Q: What does DFT (r2SCAN) give for the (111) surface of InAl3N4 (I-42m) (remark: may be polar)?
A: The surface formation energy is 2.78 J m-2.

Task: estimate the r²SCAN+rVV10 result for an ordered Li$_{2}$Hg$_{0.5}$Cd$_{0.5}$SnS$_{4}$(001) slab (P1, #1) (remark: about 0.5 eV less on a face of like energy).
Answer: electron affinity χ from a semilocal functional 4.62 eV

Task: estimate the DFT (r2SCAN) result for a LiMgPtAl(210) slab (F$\bar{4}$3m, #216).
Answer: surface formation energy 1.31 J m-2

Q: What does DFT (r2SCAN) give for a Zr$_{12}$Au$_{4}$C$_{9}$Bi$_{6}$(001) slab (C2/m, #12)?
A: The E$_{ad}$ of F using r²SCAN is 0.18 eV.

Task: estimate the DFT (r2SCAN) result for the (10-13) surface of HfTi3N4 (P63/mmc).
Answer: surface formation energy 2.18 J m-2

Task: estimate the hybrid DFT (HSE06) result for Mg$_{4}$HfSn$_{4}$GeF$_{30}$ (P1, #1).
Answer: theoretical band gap 4.95 eV

Q: What does HSE06 with spin-orbit coupling give for ordered Mg$_{0.8}$Hg$_{0.2}$S (I4/m, #87)?
A: The HSE06 direct–fundamental gap difference including SOC is 0.68 eV and the decrease in the HSE06 bandgap on including SOC is 0.02 eV.

Q: What does DFT (r2SCAN) give for the (2-1-12) surface of Sc6Nb3C8 (P-31m)?
A: The surface formation energy is 1.45 J m-2.

Task: estimate the DFT (r2SCAN) result for Sr$_{2}$Cd$_{2}$P$_{2}$Se (R$\bar{3}$m, #166).
Answer: E$_{f}$ -1.22 eV atom⁻¹

Q: What does r²SCAN+rVV10 give for H at an interstitial site ($\mathrm{H_{i}}$) in silver indium telluride (P$\bar{4}$m2, #115) (remark: in a cell of 8 atoms, may include the filling of a band)?
A: The E$_{bind}$ (single H interstitial) is -1.38 eV.

Q: What does r²SCAN+rVV10 give for CsNaAgSb (P-3m1)?
A: The E$_{f}$ is -0.39 eV atom⁻¹.

Q: What does DFT (r2SCAN) give for WFePt$_{2}$ (Pmmn, #59)?
A: The maximum local magnetic moment is 2.73 μ_B, the saturation magnetisation μ_0M_s is 0.42 T, the absolute spin polarisation at the Fermi level is 1 % and the E(lowest non-FM order) − E(FM) is 29 meV per magnetic atom.

Task: estimate the DFT (r2SCAN) result for Mg$_{2}$Cu$_{3}$Si (P4$_{1}$32, #213).
Answer: net magnetization 0.00 μB/atom

Task: estimate the DFT (r2SCAN) result for La$_{2}$Te$_{3}$O$_{12}$ (C2/c, #15).
Answer: crystallographic density D$_{x}$ 6.06 g/cc and E$_{coh}$ per atom 4.74 eV atom⁻¹

Q: What does DFT (r2SCAN) give for a MgTiV$_{4}$O$_{9}$(0001) slab (P$\bar{3}$, #147)?
A: The surface formation energy is 1.63 J m-2.

Q: What does DFT (r2SCAN) give for the (001) surface of Fe3Ni5Si (P4/mmm)?
A: The surface formation energy is 2.20 J m-2.

Q: What does r²SCAN+rVV10, with faces that a learned potential relaxed and DFT didn't give for Li$_{2}$Ga$_{2}$Ge$_{2}$Si$_{10}$Se$_{2}$S (P$\bar{3}$m1, #164)?
A: The E$_{f}$ (5 nm NP, from slabs relaxed by MLIP, not DFT) is -0.241 eV atom⁻¹.

Q: What does DFT (r2SCAN) give for CaTi$_{2}$Ta$_{4}$N$_{10}$ (Cm, #8)?
A: The mean atomic volume is 12.1 A^3/atom.

Task: estimate the DFT (r2SCAN) result for Co$_{6}$AlSi (P4/mmm, #123).
Answer: E$_{f}$ -0.24 eV atom⁻¹

Q: What does DFT (r2SCAN) give for ScVGe (P4/nmm, #129)?
A: The E$_{f}$ is -0.69 eV atom⁻¹.

Task: estimate the DFT (r2SCAN) result for BiGa(BO3)2 (R-3c).
Answer: crystallographic density D$_{x}$ 6.19 g/cc, energy relative to competing phases 20 meV per atom and E$_{coh}$ per atom 5.61 eV atom⁻¹

Q: What does RPBE give for a K$_{5}$PS(10$\bar{1}$0) slab (P6$_{3}$/mmc, #194) (remark: relaxed again to a volume 12% larger than its try's)?
A: The H adsorption energy (RPBE) is -0.25 eV.

Q: What does r²SCAN+D4 give for K$_{2}$HgO$_{2}$ (I4/mmm, #139)?
A: The modulus of rigidity (G) is 16 GPa and the E is 42 GPa.

Q: What does r²SCAN+U give for LuBi$_{2}$O$_{4}$Cl (P4/mmm, #123)?
A: The bulk modulus K is 80 GPa.